Simulation summary

Calculations on N2H4* → 2 NH2* on acac-precovered Mo(110) (2.3 acac/nm²) (1.75 nm² cell, acac: acetylacetonate) with harmonic transition-state theory on rev-vdW-DF2 (remark: this method missed its lab check on clean surfaces' barriers; the layer has a lower arrangement that the search missed) yield a log10 of the forward rate constant in s⁻¹ (200 °C) of 10.0, a log10 of the forward rate constant in s⁻¹ (300 °C) of 10.6 and a log10 of the forward rate constant in s⁻¹ (400 °C) of 11.1. Calculations on the reaction Rh(C2H4)2(Cp)* + H* → Rh(C2H4)2* + CpH* on Rh(211) precovered with 11.2 H per nm² (1.78 nm² cell) with harmonic transition-state theory on r²SCAN+rVV10//rev-vdW-DF2 (remark: the same calculation in rev-vdW-DF2 missed its lab check on clean surfaces' barriers; an adsorbate's ring lies on the surface, and has nearly left its metal; an adsorbed state may be short-lived; only an estimate, as no saddle converged; the slab's lower magnetic state isn't used; may be too fast, as any rise to the separated fragments isn't counted) yield a log10 of the forward rate constant in s⁻¹ (200 °C, per site at unit coverages) of 6.4, a log10 of the forward rate constant in s⁻¹ (300 °C, per site at unit coverages) of 7.7 and a log10 of the forward rate constant in s⁻¹ (400 °C, per site at unit coverages) of 8.6. Calculations on CF3C(O)CO* dissociation into CF3CO* and CO* on Ir(100) with harmonic transition-state theory on optB88-vdW//rev-vdW-DF2 (remark: the same calculation in rev-vdW-DF2 missed its lab check on barriers) yield a log10 of the forward rate constant in s⁻¹ (200 °C) of 12.4, a log10 of the forward rate constant in s⁻¹ (300 °C) of 12.6, a log10 of the forward rate constant in s⁻¹ (400 °C) of 12.7 and a log10 of the backward rate constant in s⁻¹ (300 °C, per site at unit coverages) of -2.3. Calculations on the reaction Ru(C2H5)Cp(CO)2* + O* → Ru(CH3CH)Cp(CO)2* + OH* on Ru(0001) precovered with 7.5 O per nm² (1.59 nm² cell) with harmonic transition-state theory on RPBE//rev-vdW-DF2 (remark: an adsorbed state may be short-lived; may be too fast, as any rise to the separated fragments isn't counted) yield a log10 of the forward rate constant in s⁻¹ (200 °C, per site at unit coverages) of -6.7, a log10 of the forward rate constant in s⁻¹ (300 °C, per site at unit coverages) of -3.4 and a log10 of the forward rate constant in s⁻¹ (400 °C, per site at unit coverages) of -1.1. Calculations on the surface reaction AlH2F_ads → AlH2_ads + F_ads on RuAl(110), Al/Ru termination with harmonic transition-state theory on r²SCAN+rVV10//rev-vdW-DF2 (remark: the same calculation in rev-vdW-DF2 missed its lab check on barriers; the slab's lower magnetic state isn't used) yield a log10 of the forward rate constant in s⁻¹ (200 °C) of -5.2, a log10 of the forward rate constant in s⁻¹ (300 °C) of -2.0, a log10 of the forward rate constant in s⁻¹ (400 °C) of 0.3, a log10 of the backward rate constant in s⁻¹ (300 °C, per site at unit coverages) of 13.1 and a log10 of the reaction probability per collision from the gas (300 °C) of 0.0. With harmonic transition-state theory on RPBE//rev-vdW-DF2, we obtain for bond scission in SiH3N(CH3)2* giving SiH2N(CH3)2* + H* on Si-terminated tetragonal MoSi2(112) after adsorption of an additional 16.9 Si atoms nm⁻² (slab area 1.24 × 10⁻¹⁴ cm² per cell) (remark: the surface itself rearranges; the layer has a lower arrangement that the search missed; the layer rearranges into a lower form than its reference; may be too fast, as any rise to the separated fragments isn't counted) a log10 of the forward rate constant in s⁻¹ (200 °C) of 0.2, a log10 of the forward rate constant in s⁻¹ (300 °C) of 2.2 and a log10 of the forward rate constant in s⁻¹ (400 °C) of 3.7. Calculations on the reaction Al(CH3CH(CH2)CH3)2(dmap)* → Al(CH3CH(CH2)CH3)(dmap)* + CH3CH(CH2)CH3* on Al-terminated NiAl(100) (dmap: 1-dimethylamino-2-propoxide) with harmonic transition-state theory on optB88-vdW//rev-vdW-DF2 (remark: the same calculation in rev-vdW-DF2 missed its lab check on barriers) yield a log10 of the forward rate constant in s⁻¹ (200 °C) of 7.3, a log10 of the forward rate constant in s⁻¹ (300 °C) of 8.2, a log10 of the forward rate constant in s⁻¹ (400 °C) of 8.8, a log10 of the backward rate constant in s⁻¹ (300 °C, per site at unit coverages) of 2.7 and a log10 of the reaction probability per collision from the gas (300 °C) of 0.0.